Calculated properties

F migration at Mo(100) (toward the bulk), F coverage 10.1 nm⁻² (8 per cell), least strongly bound atom, lowest-energy subsurface site at depth ≤ 2.15 Å → lowest-energy site at depth 2.15–4.3 Å, others stay on the surface by BEEF-vdW on rescaled rev-vdW-DF2 geometries (remark: not checked against measurements; not the effective barrier, as the route passes a lower minimum that would trap the atom) => energy of the saddle point relative to the starting site (without zero-point energy) 1.37 eV
wurtzite GaN, iron incorporated on the gallium sublattice paired with silicon incorporated on the gallium sublattice, charge +1, spin 5/2, about C1 symmetry, nucleus: Ga with 4 N at 1.94 to 1.96 Å, 3.19 Å from the atom with the most spin by DFT-HSE06 => quadrupole coupling eQVzz/h of ⁶⁹Ga 4.83 MHz, field-gradient asymmetry η 0.28, net spin on the atom (in its Voronoi cell) 0.009 electrons, net s spin on the atom (in its PAW sphere) 0.002 electrons, net p spin on the atom (in its PAW sphere) 0.005 electrons, net d spin on the atom (in its PAW sphere) 0.003 electrons